Computed values

Li2PtO3 in C2/m; r2SCAN; bulk modulus 117 GPa
ScHf₂Rh₄Zn in R-3m, No. 166; r2SCAN; E_form -0.9 eV per atom
C12H12F5NO4Ti in P-1; r2SCAN+rVV10; energy above the convex hull 385 meV per atom; cohesive energy 4.86 eV per atom; theoretical density 1.95 g/cm3
PtP₂Br₈ in C2/m, No. 12; r2SCAN+rVV10; energy above the convex hull 0.0 meV per atom; cohesive energy 2.70 eV per atom; theoretical density 4.17 g/cm3; formation energy per atom including spin-orbit coupling -0.408 eV per atom